DFT results

Within GGA-PBEsol, Re<sub>3</sub>TcC<sub>2</sub> (Pmn2<sub>1</sub>) (rich: C) is found to have a surface energy of the lowest termination of the easiest face at the C-rich limit of 3.80 J/m² and a work function of the lowest termination of the easiest face at the C-rich limit of 5.02 eV.
Within GGA-PBEsol, TiW<sub>2</sub>C<sub>3</sub> (P6<sub>3</sub>/mmc) (rich: C) is found to have a surface energy of the lowest termination of the easiest face at the C-rich limit of 3.37 J/m² and a work function of the lowest termination of the easiest face at the C-rich limit of 4.38 eV.